Computed values

1. 4H-SiC (P63mc), Be on Si's site next to vanadium (V, which isn't a vacancy) on Si's site, 4H polytype, charge -2, spin 1/2, on the hexagonal site of Si and the quasi-cubic site of Si, about Cs symmetry, nucleus: Si with 4 C at 1.87 to 1.91 Å, 3.21 Å from the atom with the most spin, mean of 2 alike: HSE06 (remark: the isotropic part lacks core polarization) ²⁹Si a<sub>iso</sub> -24.9 MHz, b(²⁹Si) (A∥ = a + 2b) -1.43 MHz
2. silicon (Si), Pt at a substitutional site adjacent to S at a substitutional site, charge 0, spin 1, about C3v symmetry, nucleus: Si with 4 Si at 2.36 Å, 7.7 Å from the atom with the most spin, mean of 6 alike: r²SCAN on HSE06 geometries (remark: the ground state is unsure; sensitive to the k-mesh; rough, as it's sensitive to the k-mesh; the isotropic part lacks core polarization) ²⁹Si a<sub>iso</sub> -4.14 MHz, b(²⁹Si) (A∥ = a + 2b) -0.87 MHz
3. zinc-blende SiGe (F-43m), Y replacing Si, an ordered alloy, charge 0, spin 1/2, about Cs symmetry, nucleus: Si with 4 Ge at 2.37 to 2.42 Å, 2.37 Å from the atom with the most spin, mean of 2 alike: r²SCAN on HSE06 geometries (remark: sensitive to the k-mesh; the isotropic part lacks core polarization) ²⁹Si a<sub>iso</sub> -24.9 MHz, b(²⁹Si) (A∥ = a + 2b) -2.30 MHz
4. beta-Si3N4 (P63/m), Hf on Si's site next to a vacancy of N, charge 0, spin 1/2, on the N site with 3 Si at a mean 1.73 Å, about Cs symmetry, nucleus: Si with 3 N at 1.72 to 1.79 Å, 2.66 Å from the atom with the most spin: PBEsol on HSE06 geometries (remark: the isotropic part lacks core polarization) ²⁹Si a<sub>iso</sub> -291 MHz, b(²⁹Si) (A∥ = a + 2b) -22.4 MHz